* electron-impact dissociative attachment of ReH4 gas forming ReH3 and H⁻: B2GP-PLYP-D3(BJ)//ωB97X-D3(BJ) (remark: not checked against measurements; a ground state's spin is unsure) 0 K thermochemical limit for the reaction 2.29 eV
* a-SiN:H with 20 at.% H (Si44N62H26 model), reaction Si-H + NH3 → Si-NH2 + H2 of one molecule with one Si-H bond, evaluated at one typical 1.48 Å bond, with the attacked Si centre forming one Si–H bond (1.48 Å) and three Si–N bonds (1.71, 1.75, 1.75 Å), and the displaced H linked to 1 Si: r²SCAN on r²SCAN+rVV10 geometries (remark: barely checked against measurements; the glass is a bond-switching model; probably about 0.2 eV too low, to judge by coupled cluster on molecules; the highest of 2 saddles) barrier height ΔE‡ relative to the infinitely separated molecule and glass 2.17 eV, ΔE‡ relative to the molecule's lowest minimum beside the bond 2.00 eV
* cubic diamond (carbon), defect pair of oxygen on a lattice site and germanium on a lattice site, charge 0, atom: O with 2 C at 1.41 Å and 1 Ge at 1.76 Å, part of the defect: PBEsol ΔSCF on r²SCAN geometries (remark: such values missed their lab check) O 1s XPS chemical shift vs. interstitial O (q = 0) 1.22 eV
* (Y,Ti):Hf0.5Zr0.5O2, tetragonal P42/nmc, 12.5% Y plus 6.25% Ti cation-site substitution with compensating vacancies on 3.12% of O sites, cell and ions relaxed to zero stress, single Hf13Zr13Y4Ti2O62 SQS cell: DFT (r2SCAN) (remark: not checked against measurements; the tetragonal cell is distorted, and is tetragonal only on average) ε_∞ (mean) 4.78